1. Eu2O(O2)2 in P-3m1: GGA-PBE density 6.27 g/cm³, energy above competing phases 418 meV/atom, cohesive energy 4.44 eV/atom, states at Fermi level 1.45 per eV per atom
2. Rb3Mo7S14F3 in P-6: r2SCAN+rVV10 density 4.16 g/cm³, energy above competing phases 86 meV/atom, cohesive energy 4.68 eV/atom